1. CO₂* dissociation to CO* + O* over Si-terminated HfSi(210) (lattice constants b < c < a): optB88-vdW//rev-vdW-DF2 (remark: the same calculation in rev-vdW-DF2 missed its lab check) Ea from the adsorbed reactant 0.91 eV, saddle-point energy with respect to the gaseous reactant -0.50 eV
2. dissociation of adsorbed SiH₂Cl₂ into SiHCl₂* and H* on Si-terminated CoSi₂(111) bearing 1.8 PF₃ per nm², in-plane cell area 1.12 nm²: RPBE//rev-vdW-DF2 (remark: the reactant is unbound in this method, so this means little) Ea from the adsorbed reactant 0.63 eV
3. reaction SiH₂I₂* → SiHI₂* + H* on Si-terminated IrSi(011) (axes b < a < c) precovered with 8.9 Cl per nm², in-plane cell area 1.57 nm²: RPBE//rev-vdW-DF2 (remark: it may split as it lands; only an estimate, as no saddle converged; the reactant is unbound in this method, so this means little) Ea from the adsorbed reactant 2.35 eV
4. CH₃OH* dissociation to CH₃* + OH* on Ru(101̄5) with 1.2 chd/nm² preadsorbed, 1.69 nm² cell, chd: 1,3-cyclohexadiene: optB88-vdW//rev-vdW-DF2 (remark: the same calculation in rev-vdW-DF2 missed its lab check on clean surfaces' barriers) Ea from the adsorbed reactant 1.43 eV, reverse activation energy relative to the separately adsorbed products 2.62 eV, saddle-point energy with respect to the gaseous reactant 0.58 eV
5. reaction Al(C2H5)2(acac)* → Al(C2H5)(acac)* + C2H5* on Al/Ru-terminated RuAl(110), acac: acetylacetonate: RPBE//rev-vdW-DF2 (remark: the reactant is unbound in this method, so this means little) Ea from the adsorbed reactant 0.09 eV
6. reaction CH3CH(CH3)CH3* → CH3CH(CH2)CH3* + H* on Al-terminated γ-TiAl(110) precovered with 4.4 Al(CH3) per nm², in-plane cell area 1.37 nm²: rev-vdW-DF2 (remark: this method missed its lab check on clean surfaces' barriers) Ea from the adsorbed reactant 1.76 eV, reverse activation energy relative to the separately adsorbed products 0.91 eV, saddle-point energy with respect to the gaseous reactant 1.43 eV, change in transition-state energy from the clean surface, with both energies relative to the gas 0.20 eV
7. the reaction SiHOCH(CH3)2* → SiOCH(CH3)2* + H* on Si/Ti-terminated Ti5Si3(0001): RPBE//rev-vdW-DF2 (remark: the program warned about an electronic state; the barrier may be too low, as DFT didn't follow the whole path) Ea from the adsorbed reactant 0.76 eV
8. the reaction SiH(CH3)3* → Si(CH3)3* + H* on Pt(111): r²SCAN+rVV10//rev-vdW-DF2 (remark: the same calculation in rev-vdW-DF2 missed its lab check; the path may rise further; it probably has a faster way to split; only an estimate, as no saddle converged) Ea from the adsorbed reactant 0.43 eV, saddle-point energy with respect to the gaseous reactant -0.22 eV
9. the reaction TiCp2* → Ti(cyclo[CCHCHCHCH])(Cp)* + H* on Si/Ti-terminated C54-TiSi2(131) (axes a < b < c): r²SCAN+rVV10//rev-vdW-DF2 (remark: the same calculation in rev-vdW-DF2 missed its lab check; an adsorbate's ring lies on the surface, and has nearly left its metal) Ea from the adsorbed reactant 0.93 eV
10. reaction CoCp(CO)* → Co(Cp)* + CO* on Co(0001): rev-vdW-DF2 (remark: this method missed its lab check) Ea from the adsorbed reactant 0.35 eV
11. H loss from SiH₂Cl₂* to give SiHCl₂* and H* on the Si-terminated (110) facet of Mo₃Si already carrying 14.8 F adatoms per nm², in-plane cell area 1.35 nm²: RPBE//rev-vdW-DF2 (remark: the surface itself rearranges; the layer rearranges into a lower form than its reference; it may split as it lands; the layer has a lower arrangement that the search missed; counts from the reactant's rearranged layer; may include a further rebuilding of the surface; the reactant is unbound in this method, so this means little) Ea from the adsorbed reactant 2.41 eV
12. the reaction Rh(cod)(Cp)* → Rh(cyclo[CCHCHCHCH])(cod)* + H* on Rh(211) precovered with 11.2 H per nm², 1.78 nm² cell, cod: 1,5-cyclooctadiene: r²SCAN+rVV10//rev-vdW-DF2 (remark: the same calculation in rev-vdW-DF2 missed its lab check on clean surfaces' barriers; an adsorbate's ring lies on the surface, and has nearly left its metal; the slab's lower magnetic state isn't used) Ea from the adsorbed reactant 1.08 eV
13. MoF₅* → MoF₄* + F* on Mo(110) already carrying 10.7 × 10¹⁴ Si adatoms/cm², in-plane cell area 1.12 nm²: r²SCAN+rVV10//rev-vdW-DF2 (remark: the same calculation in rev-vdW-DF2 missed its lab check on clean surfaces' barriers; a ligand has nearly left the adsorbed molecule) Ea from the adsorbed reactant 0.07 eV
14. fragmentation Ta(CH₃O)₄N(a) → Ta(CH₃O)₃N(a) + CH₃O(a) on (101̄1)-oriented ε-TaN with nitrogen termination: RPBE//rev-vdW-DF2 Ea from the adsorbed reactant 0.43 eV
15. the reaction SiH2I2* → SiH2I* + I* on Si-terminated PtSi(011) (axes b < a < c) precovered with 5.1 F per nm², 1.58 nm² cell: rev-vdW-DF2 (remark: this method missed its lab check on clean surfaces' barriers; it may split as it lands; the barrier may be too high, as the path starts above the reactants' lowest state; the surface itself rearranges; the layer rearranges into a higher form than its reference, and a lower one may exist) Ea from the adsorbed reactant 1.06 eV
16. HI* → H* + I* on Al-terminated Al₃Ti(110) with 6.4 I/nm² preadsorbed, in-plane cell area 1.4 nm²: RPBE//rev-vdW-DF2 (remark: the layer has a lower arrangement that the search missed) Ea from the adsorbed reactant 1.19 eV, saddle-point energy with respect to the gaseous reactant 1.24 eV, change in transition-state energy from the clean surface, with both energies relative to the gas 1.19 eV